DFT results

Compound & Symmetry & System & Functional & Remark & Result & experiment \\
\hline
LaTeCl & P4/nmm, No. 129 & uniaxial strain ∥ [110]: -3.6%, transverse dimensions constant & AM05 & - & electron effective mass 0.38 m_e & - \\
TiSnNbTe$_{6}$ & Cm, No. 8 & - & PBE & doubtful & density of states within about 0.2 eV of the Fermi level 0.429 states/eV per atom & - \\
ordered Cd$_{0.5}$Hg$_{0.5}$S$_{0.5}$Te$_{0.5}$ & Pmm2, No. 25 & biaxial ε$_{∥}$ = +1%, (001) plane & PBE & - & calculated band gap 0.00 eV & - \\
CuAu-type NaBi & - & at 1.5 GPa & PBEsol & - & lattice constant a 3.362 Å; lattice constant c 4.710 Å; density 7.237 g/cm³; mean distance to the nearest neighbour 3.346 Å; shortest distance from Na to its first shell of neighbours 3.346 Å; longest distance from Na to its first shell of neighbours 3.362 Å & NaBi (P4/mmm) at ambient pressure: density = 6.65 g/cm³ (X-ray); NaBi (tetragonally distorted CsCl (AuCu type), P4/mmm) at ambient pressure: a = 3.46 Å (CsCl-like cell, one formula unit) \\
ScBi2AlO6 & R3 & - & RPBE & doubtful & hole mass (harmonic mean over directions) 1.758 m_e & - \\
NiTi & I4/mmm, No. 139 & - & PBEsol & - & density of states within about 0.4 eV of the Fermi level 1.194 states/eV per atom; spin polarisation near the Fermi level -0.43 %; largest spin moment on one atom 0.079 μB; energy relative to the P21/m structure 36.53 meV/atom & - \\
GaGeSbSe$_{4}$ & I$\bar{4}$m2, No. 119 & at 6 GPa & r2SCAN & - & calculated band gap 0.00 eV & - \\
KScSn$_{2}$O$_{6}$ & Pmm2, No. 25 & - & PBE+U & - & electron effective mass 0.30 m_e & - \\
LaLuO$_{3}$ & P3m1, No. 156 & - & LDA & - & hole mass (harmonic mean over directions) 1.145 m_e & - \\
Ba$_{2}$HfO$_{4}$ & I4/mmm, No. 139 & - & optB88-vdW & - & shear modulus (Hill average) 62.07 GPa; Young's modulus (Hill average) 157.6 GPa; elastic constant C11 229.2 GPa; elastic constant C12 59.44 GPa; elastic constant C13 64.17 GPa & - \\
Zn$_{2}$InScO$_{5}$ & P6$_{3}$/mmc, No. 194 & - & SevenNet-l3i5 (machine-learned potential) & - & formation energy -2.01 eV/atom & - \\
BaSrHfTiO6 & Pmmm & - & r2SCAN & - & electron effective mass 0.68 m_e & - \\
NaAu$_{3}$S$_{2}$ & Fd$\bar{3}$m, No. 227 & - & PBE & doubtful: it includes the strain energy of another functional's geometry & formation energy -0.19 eV/atom & - \\
SrZrN$_{2}$ & R$\bar{3}$m, No. 166 & - & PBEsol & - & elastic constant C33 344.6 GPa; elastic constant C44 107.8 GPa; Poisson's ratio (Hill average) 0.210; longitudinal speed of sound in a polycrystal 7.282 km/s; transverse speed of sound in a polycrystal 4.409 km/s; elastic Debye temperature 597.9 K & - \\
HfSi5C6 & P3m1 & - & GFN1-xTB (tight binding) & - & lowest optical phonon at the zone centre (negative if imaginary) 47.46 cm⁻¹ & - \\
AgCrS2 & R3m & - & LAK & - & magnetic moment 0.75 μB/atom & - \\
In5AlN6 & P31m & - & SCAN & - & electron effective mass 0.08 m_e & - \\
Cs$_{2}$AgBiCl$_{6}$ double perovskite & - & biaxial ε$_{∥}$ = -3.6%, (111) plane & PBE & - & electron effective mass 0.38 m_e & - \\
VFeBr6 & - & sheet, +1.6% biaxial strain in its plane & PBEsol & not the ground state & density of states within about 0.2 eV of the Fermi level 1.473 states/eV per atom; spin polarisation near the Fermi level 15.05 %; largest spin moment on one atom 3.589 μB; energy relative to the unstrained cell 1.989 meV/atom; mean in-plane stress, positive in tension 0.480 N/m & - \\
InGa$_{3}$Al$_{2}$P$_{6}$ & R3, No. 146 & -0.5% strain applied along the [1$\bar{1}$00] axis & PBEsol & - & lattice constant a 6.715 Å; lattice constant c 19.26 Å; density 3.722 g/cm³; mean distance to the nearest neighbour 2.369 Å; shortest distance from Ga to its first shell of neighbours 2.361 Å; longest distance from Ga to its first shell of neighbours 2.389 Å & - \\
Mg4OsN4 & P-43m & - & PBEsol & - & volume 12.4 Å³/atom & - \\
PbZnSSe & R3m, No. 160 & - & PBEsol & - & density 5.888 g/cm³; mean distance to the nearest neighbour 2.510 Å; lattice constant a 3.912 Å; lattice constant c 24.50 Å; mean distance from the Zn site to its 4 nearest neighbours 2.392 Å & - \\
GeC$_{3}$O$_{8}$ & C2, No. 5 & +4.5% biaxial strain in (001), no Poisson relaxation & LDA & - & calculated smallest direct gap 4.092 eV & - \\
ZrSi5C6 & P3m1 & - & PBE & - & volume 11.4 Å³/atom & - \\